Task: estimate the r²SCAN+rVV10 result for the (01$\bar{1}$1) surface of copper(I) sulfide (P$\bar{3}$m1, no. 164) (remark: perhaps lowered by a distortion).
Answer: surface energy 0.32 J/m²

Task: estimate the r2SCAN result for O$_8$Sn$_3$Zr (Pmmm, no. 47).
Answer: bulk modulus 208 GPa

Q: What does r2SCAN give for Mn$_2$O$_6$Ti (C2/m, no. 12)?
A: The lowest optical vibration at Γ is 122 cm⁻¹.

Q: What does G₀W₀@r²SCAN give for B2 IrAl (Pm-3m)?
A: The lifetime of electrons at 2 eV by G0W0 is 6.2 fs, the inelastic mean free path of electrons at 2 eV by G0W0 is 6.7 nm, the inelastic mean free path of electrons at 5 eV by G0W0 is 3.9 nm, the lifetime of holes at 2 eV by G0W0 is 16.4 fs and the inelastic mean free path of holes at 2 eV by G0W0 is 12.1 nm.

Q: What does r2SCAN give for ytterbium diboride (P6/mmm, no. 191) (remark: the magnetic order is undecided)?
A: The net moment is 0.00 μB per atom.

Task: estimate the r2SCAN result for GaO$_3$Sc (P6$_3$/mmc, no. 194).
Answer: density 4.91 g/cm³ and cohesive energy 6.04 eV/atom

Task: estimate the r2SCAN result for LaO$_2$ (I4/mmm, no. 139).
Answer: volume 15.9 Å³ per atom

Q: What does PBEsol give for B2 CoHf?
A: The bulk modulus is 153 GPa.

Q: What does r²SCAN+rVV10 give for C$_{29}$H$_4$ (P$\bar{3}$m1, no. 164)?
A: The energy of formation is -0.03 eV per atom.

Task: estimate the r2SCAN result for GaLi$_2$Mg (P$\bar{4}$3m, no. 215).
Answer: calculated band gap 0.00 eV

Q: What does r2SCAN give for CdTeO3 (Pbca)?
A: The shear modulus is 20 GPa and the Young's modulus is 55 GPa.

Q: What does Boltzmann equation in r²SCAN, with Cu's mass set to 250 give for CuMoNbTe$_4$ (Pbcm, no. 57) (temperature: 300, mass of: Cu, mass: 250.0)?
A: The mean lattice thermal conductivity at 300 K by the Boltzmann equation in r2SCAN, with one element's mass changed is 4.53 W/(m K), the lattice thermal conductivity in its best direction at 300 K by the Boltzmann equation in r2SCAN, with one element's mass changed is 5.33 W/(m K), the lattice thermal conductivity in its worst direction at 300 K by the Boltzmann equation in r2SCAN, with one element's mass changed is 3.02 W/(m K), the ratio of the best direction's lattice thermal conductivity to the worst's at 300 K by the Boltzmann equation in r2SCAN, with one element's mass changed is 1.77, the mean lattice thermal conductivity with one isotope of each element at 300 K by the Boltzmann equation in r2SCAN, with one element's mass changed is 4.60 W/(m K) and the mean width of the phonons, as a share of their frequency, at 300 K by the Boltzmann equation in r2SCAN, with one element's mass changed is 1.05 %.

Q: What does HSE06 give for AgAlBeMgTe$_4$ (I$\bar{4}$, no. 82)?
A: The energy of formation is -0.62 eV per atom.

Q: What does r²SCAN+rVV10 give for TiNb2As2Te2 (P-3m1)?
A: The density is 6.99 g/cm³, the energy above competing phases is 70 meV/atom, the cohesive energy is 4.96 eV/atom and the states at Fermi level is 0.50 per eV per atom.

Q: What does the Bethe-Salpeter equation (on r²SCAN's bands) give for Al$_3$Li$_4$NbO$_8$ (R3m, no. 160) (gap: G0W0)?
A: The binding energy of the lowest singlet exciton by the Bethe-Salpeter equation is 0.567 eV, the height of the first bright exciton above the lowest singlet is 0.000 meV, the separation of the lowest singlet from the first that isn't dark is 0.000 meV, the total oscillator strength of the first bright exciton is 1.02 per nm³, the best-polarised oscillator strength of the first bright exciton is 1.5 per nm³ and the height of the lowest singlet exciton above the lowest triplet is 119.5 meV.

Q: What does r2SCAN give for the (11-5) surface of Ca2MgZn4ON4 (P21/m)?
A: The surface energy is 1.09 J/m².